| Crystal | Space group | Theory | Result |
|---|---|---|---|
| Ba4RhO6 | I4/mmm | r²SCAN | Ba 5d partial density of states at the Fermi level per eV per Ba atom 0.026; Rh 4d partial density of states at the Fermi level per eV per Rh atom 1.41; O 2p partial density of states at the Fermi level per eV per O atom 0.18 |
| tetragonal NbRh3Zn2 | P4/mmm | r²SCAN | Nb 4d partial density of states at the Fermi level per eV per Nb atom 0.83; Rh 4d partial density of states at the Fermi level per eV per Rh atom 0.46; Zn 3d partial density of states at the Fermi level per eV per Zn atom 0.007 |
| tetragonal C2NiPa2 | I4/mmm | r²SCAN | Pa 6d partial density of states at the Fermi level per eV per Pa atom 0.25; Pa 5f partial density of states at the Fermi level per eV per Pa atom 0.66; Ni 3d partial density of states at the Fermi level per eV per Ni atom 0.22; C 2p partial density of states at the Fermi level per eV per C atom 0.047 |
| orthorhombic Al3Pt4Sc2 | Cmce | r²SCAN | Sc 3d partial density of states at the Fermi level per eV per Sc atom 0.73; Pt 5d partial density of states at the Fermi level per eV per Pt atom 0.15; Al 3p partial density of states at the Fermi level per eV per Al atom 0.29 |
| Ba3AgRu2O9 | P-3m1 | r²SCAN | Ag 4d partial density of states at the Fermi level per eV per Ag atom 0.54; Ba 5d partial density of states at the Fermi level per eV per Ba atom 0.069; Ru 4d partial density of states at the Fermi level per eV per Ru atom 1.27; O 2p partial density of states at the Fermi level per eV per O atom 0.44 |
| Sr3AuAl3Ge2 | P-62m | r²SCAN | Sr 4d partial density of states at the Fermi level per eV per Sr atom 0.10; Au 5d partial density of states at the Fermi level per eV per Au atom 0.075; Al 3p partial density of states at the Fermi level per eV per Al atom 0.14; Ge 4s partial density of states at the Fermi level per eV per Ge atom 0.037; Ge 4p partial density of states at the Fermi level per eV per Ge atom 0.17 |
| Sc2HfIr3 | P4/mmm | r²SCAN | Sc 3d partial density of states at the Fermi level per eV per Sc atom 0.19; Hf 5d partial density of states at the Fermi level per eV per Hf atom 0.37; Ir 5d partial density of states at the Fermi level per eV per Ir atom 0.24 |
| orthorhombic Ag7Ga2Sn2Zn | Cmmm | r²SCAN | Ag 4d partial density of states at the Fermi level per eV per Ag atom 0.051; Zn 3d partial density of states at the Fermi level per eV per Zn atom 0.006; Ga 4s partial density of states at the Fermi level per eV per Ga atom 0.13; Ga 4p partial density of states at the Fermi level per eV per Ga atom 0.38; Sn 5s partial density of states at the Fermi level per eV per Sn atom 0.085; Sn 5p partial density of states at the Fermi level per eV per Sn atom 0.47 |